DFT results

We ran PBEsol on OP2SiTi (space group No. 9) and found that its crystal density is 2.814 g/cm^3, its avg. NN distance rNN is 1.923 Å, its lattice parameter along the a axis is 10.72 Å, its lattice constant b is 6.460 Å, its cell parameter along the c axis is 5.246 Å and its β angle of the conventional unit cell is 90.30 deg.
When Ca3SbPO8 (space group R3m) is calculated with PBEsol, the crystal density is 3.934 g/cm^3, the avg. NN distance rNN is 1.840 Å, the lattice parameter along the a axis is 5.597 Å, the cell parameter along the c axis is 18.71 Å and the mean distance d_avg of the 4 nearest atoms from the Sb site is 1.861 Å.
We ran PBE on TiFe6Si6 (space group Cmmm) (remark: doubtful) and found that its crystal density is 5.791 g/cm^3, its avg. NN distance rNN is 2.417 Å, its lattice parameter along the a axis is 4.857 Å, its lattice constant b is 8.415 Å, its cell parameter along the c axis is 7.738 Å and its mean distance d_avg of the 20 nearest atoms from the Ti site is 2.968 Å.
We ran PBE on GaInLu2O6 (space group No. 187) and found that its crystal density is 8.000 g/cm^3, its avg. NN distance rNN is 2.070 Å, its lattice parameter along the a axis is 3.551 Å, its cell parameter along the c axis is 11.98 Å and its mean distance d_avg of the 6 nearest atoms from the Lu site is 2.264 Å.